compound	space group	system	measured	method	remark	result
Co6ZnGeC2	P4/mmm	-	-	DFT-LDA	-	density of states N(E) averaged over approximately EF ± 0.2 eV 0.564 states/eV per atom; Voigt–Reuss–Hill shear modulus 107.8 GPa; E_Hill 285.6 GPa; elastic tensor component C11 505.4 GPa; elastic tensor component C12 153.8 GPa; elastic tensor component C13 163.3 GPa
Fe3C	Pnma	-	saturation moment per atom = 1.2 μB (cementite, 291 K, average per Fe atom at 18 C)	DFT-LDA	doubtful	net magnetic moment μ 1.00 Bohr magnetons per atom
RuCoAl2	Fm-3m	-2.4% uniaxial strain along [111]	-	DFT (PBE)	without LO-TO splitting	top zone-centre optical mode 369 cm-1
In2GaP2As	Imm2	ε_biax = +1.5% in the (001) plane	-	PET-MAD-S 1.6+D3(BJ) (machine-learned potential)	-	energy relative to the unstrained structure 3.007 meV atom⁻¹; average of the two in-plane principal stresses (tension taken as positive) 1.296 GPa
HfO2	P42/mnm	with the lattice vectors of VO2	-	DFT (PBEsol)	-	average nearest-neighbor distance 1.896 Å; mean distance between the hafnium site and the 6 closest atoms 1.911 Å
NaCsTe	P4/nmm	-	-	PET-OMAD-S (machine-learned potential)	without LO-TO splitting	top zone-centre optical mode 175 cm-1
Ge3SiO8	C2/m	under uniaxial strain of +1% in the [001] direction	-	r2SCAN meta-GGA	-	maximum distance from Ge to its first-shell neighbors 1.922 Å; average transverse strain -0.313 %
SnGe9	Imm2	-	-	GFN1-xTB (tight binding)	-	bulk modulus B0 69 GPa
cubic double perovskite Ba2YNbO6	-	ε_biax = +0.75% in the (001) plane	-	PET-MAD-S 1.6 (machine-learned potential)	-	energy relative to the unstrained structure 1.602 meV atom⁻¹; average of the two in-plane principal stresses (tension taken as positive) 2.251 GPa
WMo7N8	P2/m	under uniaxial strain of +1% in the [100] direction	-	DFT (PBE)	-	maximum distance from N to its first-shell neighbors 2.228 Å; average transverse strain -0.228 %
YMoSe3	P3m1	under uniaxial strain of -1.5% in the [11-20] direction	-	DFT-LDA	-	calculated E_gap 0.00 eV
beta-tridymite SiO2	P63/mmc	-	SiO2 (amorphous, fused silica): band gap = 8.9 eV	HSE06 hybrid DFT	-	calculated E_gap 7.09 eV
β-PbO	-	+6.75% shear, axes [001] and [100]	-	PBE+D3(BJ)	-	average nearest-neighbor distance 2.263 Å; smallest first-neighbour distance of lead 2.263 Å; maximum distance from Pb to its first-shell neighbors 2.516 Å
ScInAl2O6	P-3m1	external pressure of 6 GPa	-	DFT (PBEsol)	-	me* 0.45 m₀
PbSnSeTe	P4/mmm	-1% biaxial strain in the (001) plane	-	revTPSS	-	mean atomic volume 30.1 Å³/atom
B2 RuAl	Pm-3m	-2.4% biaxial strain in the (001) plane	-	revTPSS	-	density of states N(E) averaged over approximately EF ± 0.2 eV 0.742 states/eV per atom; average Fermi velocity 5.777 10⁵ m/s; energy relative to the unstrained structure 18.39 meV atom⁻¹; average of the two in-plane principal stresses (tension taken as positive) -9.413 GPa